Computed values

tetragonal tantalum phosphide (#109), freestanding 1.71 nm thick membrane with (001) surface orientation, made, asymmetric slab of 12 atomic layers, Ta-terminated top surface by PBEsol on rescaled r²SCAN geometries (remark: functionals differ widely on its moments) -> g(EF), electronic density of states per atom at the Fermi level 0.480 states/(eV atom)
N vacancy with added F near the interface of pseudomorphic Al0.25Ga0.75N on GaN(0001), depth 1.6 Å in the GaN, Ga-polar (0001) face against Al0.25Ga0.75N, interface 1 by TASK (remark: one site in one model; shallow levels aren't counted) -> stable defect charge at EF − EV = 0, with EV that of GaN 2 e, thermodynamically stable charge state at EF = E_CBM in GaN 0.00 e
reaction Ni(Me-amd)* → Ni(CH3NC(CH3)NCH2)* + H* on Ni-terminated δ-Ni2Si(100) (axes b < a < c), Me-amd: N,N'-dimethylacetamidinate by RPBE//rev-vdW-DF2 (remark: the barrier may be too low, as DFT didn't follow the whole path) -> ETS − EIS, with the adsorbed reactant as initial state 0.88 eV
4H-SiC(0001) (rest of the surface covered with H), reaction CH3* + H* → CH4(g) (recombinative desorption) at two neighbouring top atoms (Si-CH3 and Si-H), simulation box cross-sectional area: 0.98 nm2 by transition-state theory on HSE06-D3(BJ)//r²SCAN+rVV10 (remark: r2SCAN+rVV10 missed its lab check on barriers; a spin crossing wasn't calculated) -> log10 of the barrier-crossing rate constant (k in s⁻¹) at 1100 °C 1.1, log10 of the barrier-crossing rate constant (k in s⁻¹) at 1350 °C 3.0, log10 of the barrier-crossing rate constant (k in s⁻¹) at 1600 °C 4.5
hydrogenated amorphous SiCN with 39 atomic percent hydrogen (simulated as Si36N22C28H54), reaction Si-N + HBr → Si-Br + H-N of one molecule with one Si-N bond, attack on Si with 1 H, 1 N and 2 C ligands, at one bond of length 1.76 Å selected for a low TS, leaving N bridging 3 Si at 112° and 128° relative to the bond by r²SCAN+rVV10 (remark: barely checked against measurements; the glass is a bond-switching model; probably about 0.2 eV too low, to judge by coupled cluster on molecules; a higher saddle may lie on the way) -> ΔE‡ (relative to the separated gas molecule and glass) 0.18 eV
the sixth intermediate in the aqueous cleavage of the Si-N bond of Si(NH2)F2-NH2 (a cluster model of silicon nitride) by H3PO4, 3 further explicit waters, etchant at 1 mol/L, associative path; at this point: adduct by B3LYP-D4/C-PCM -> r(Si–N_leaving) 1.920 Å
amorphous In-Zn-O with In:Zn = 1:3, Zn atom (neighbours O at 1.88, 1.90 and 2.39 Å; H at 1.75 Å; nearest metal Zn at 2.70 Å; 1.75 Å from the defect) at an O vacancy holding one H (charge +1; as H on metal; the missing O was bonded to 2 In and 2 Zn; nearest metals In at 2.1 Å, Zn at 2.2 Å, In at 2.5 Å, Zn at 2.7 Å and Zn at 2.7 Å) by r²SCAN (remark: such values missed their lab check; a learned potential made the glass; the sign means little, as η is near 1) -> ⁶⁷Zn quadrupole coupling constant (C_Q) -38.9 MHz, EFG asymmetry parameter η 0.92
electron-induced dipolar dissociation of gaseous SeO2 into O⁻ and SeO⁺ by B2GP-PLYP-D3(BJ)//ωB97X-D3(BJ) (remark: not checked against measurements) -> thermochemical onset at 0 K 12.59 eV
CH2CCH2* + O* → CH2CCH* + OH* step on the (321) surface of Mo by rev-vdW-DF2 (remark: not checked against measurements) -> surface reaction energy ΔE, each adsorbate in its own cell 0.01 eV
an isolated pair of neutral Sc and Ba atoms, lowest electronic state found, relative to the separate atoms by scalar-relativistic LDA (remark: not checked against measurements) -> pair potential V(r) at r = 0.6 Å 1057.8 eV, pair potential V(r) at r = 0.7 Å 626.6 eV, pair potential V(r) at r = 0.8 Å 398.0 eV, pair potential V(r) at r = 0.9 Å 264.7 eV, pair potential V(r) at r = 1 Å 177.7 eV, pair potential V(r) at r = 1.1 Å 117.9 eV
Y-doped antipolar orthorhombic Pbca ZrO2 with 6.25% Y on the cation sites and 1.56% charge-compensating O vacancies on the O sites, film constrained in plane to the (001) net of the polar phase, biaxially strained by -2%, own lowest-energy orientation, alloy modeled by one Zr30Y2O63 SQS by r²SCAN+rVV10 (remark: not checked against measurements) -> short lattice constant of the pseudocubic cell 4.975 Å, intermediate pseudocubic lattice parameter 5.175 Å, longest edge of the pseudocubic cell 5.283 Å
Cd-doped Al Σ5 (210)[001] symmetric tilt grain boundary (fcc), solute coverage of one atom per 0.89 nm² by RPBE (remark: only its sign in r2SCAN was checked against measurements) -> solute-induced change in the work of separation per solute atom in the Rice-Wang model, lowest-energy site on either fracture surface (negative = embrittling) -0.41 eV